Computed values

r2SCAN+rVV10 on rescaled r2SCAN geometries predicts that N_{i} diffusion in TiAl (space group #123) (remark: not checked against measurements; run without spin, though r2SCAN would give the crystal moments; reaching this path from the most stable site may cost more) has a migration barrier for diffusion in three dimensions (without zero-point energy) of 2.50 eV and a migration barrier for diffusion in three dimensions (with zero-point energy from r2SCAN) of 2.47 eV.
PBEsol on rescaled r2SCAN geometries gives B_{i} diffusion in OsAl (space group #221) (remark: not checked against measurements) a migration barrier for diffusion in three dimensions (without zero-point energy) of 1.76 eV and a migration barrier for diffusion in three dimensions (with zero-point energy from r2SCAN) of 1.71 eV.